At the CAM-B3LYP level, PbGaAlS4 (P4/nbm) shows a B_0 of 40 GPa.
According to LDA, Sr3AlO (Pm-3m) (remark: without LO-TO splitting) has a top zone-centre optical mode of 256 1/cm.
At the PET-OMAD-S (machine-learned potential) level, LaAgCdSb2 (P3m1) (remark: doubtful: the cell is unstable against strain in DFT) shows an elastic stiffness c11 of 89.14 GPa, an elastic stiffness c12 of 47.23 GPa, an elastic stiffness c13 of 36.19 GPa, an elastic stiffness c33 of 76.61 GPa and an elastic stiffness c44 of -7.11 GPa.
According to PET-MAD-S 1.6+D3(BJ) (machine-learned potential), Cu2In2S3Te (C2) (+1.2% shear strain between [100] and [010]) has a min. optical phonon freq. at Γ (imag. as negative) of 59.49 1/cm.
At the r2SCAN level, Fr2NaGaCl5F (I4mm) (remark: doubtful: the cell and its end members may not have kept one structure) shows an alloy formation enthalpy from the Fm-3m parent compounds Fr2NaGaF6 and Fr2NaGaCl6 of 18.07 meV atom⁻¹.
According to PBEsol, Sr3LaY3O9 (R3) (on the lattice of Ba3LaY3O9) has a min. optical phonon freq. at Γ (imag. as negative) of 27.66 1/cm, a one-third of the trace of the high-frequency dielectric tensor of 4.016, a polarization-averaged long-wavelength refractive index of 2.004 and a refractive index difference n_e − n_o of 0.016.
At the PBEsol level, Gd3ScO (Pm-3m) (remark: not the ground state) shows a min. optical phonon freq. at Γ (imag. as negative) of 98.90 1/cm.
According to PBEsol, Ni2AgZn (P4/mmm) has a Debye temperature from elastic constants of 311.6 K.
At the vdW-DF-C09 level, Tl2SCl6 (Fm-3m) shows a CBM effective mass of 0.46 m_0.
According to r2SCAN, NbV2Al (I4/mmm) has a cell volume per atom of 15.1 A^3/atom.
At the PBEsol level, Ag2SbGaO4 (P-3m1) (remark: without LO-TO splitting) shows a top zone-centre optical mode of 632 1/cm.
According to r2SCAN, Al2PAs (P3m1) (-1.5% uniaxial strain along [0001]) has a cell volume per atom of 21.4 A^3/atom.